Simulation summary

When BN on PtTeSe is calculated with r²SCAN+rVV10, the binding energy is 15.7 meV/Å², the spacing is 3.44 Å and the interface dipole is -0.234 eV. When monoclinic In3AsP2 (Cc, no. 9) is calculated with r2SCAN meta-GGA, the electronic permittivity by r2SCAN is 10.49. We ran r²SCAN+rVV10 on Pna21 BeSiN2(010) on P42/nmc ZrO2(100) and found that its work of separation is 1.99 J/m², its shortest distance across is 1.59 Å and its interface dipole is 2.19 eV. When lithium telluride (111) [Fm-3m]/barium stannate (110) [Pm-3m] is calculated with r²SCAN+rVV10 with HSE06 band edges, the valence offset (film less substrate) is 2.67 eV and the conduction offset (film less substrate) is 3.01 eV.